First-principles data

Calculations on CCC on Al/Ir-terminated IrAl(110) with rev-vdW-DF2 yield a shortest C-Ir distance (adsorbate C, surface Ir) of 1.86 Å and a d(C–C) in the adsorbate of 1.33 Å.

Calculations on cyclic C(CHC)CCCHCH adsorbed on the Ir(111) surface with rev-vdW-DF2 yield a shortest C-Ir distance (adsorbate C, surface Ir) of 1.98 Å and a max. C-C bond length (adsorbate) of 1.47 Å.

Calculations on CH3CNCH3* on Si-terminated IrSi(011) (setting with b < a < c) with rev-vdW-DF2 yield a shortest C-Ir distance (adsorbate C, surface Ir) of 2.02 Å, a shortest N-Si distance (adsorbate N, surface Si) of 1.82 Å, a d(C–C) in the adsorbate of 1.50 Å and a longest C-N bond length in the adsorbate of 1.46 Å.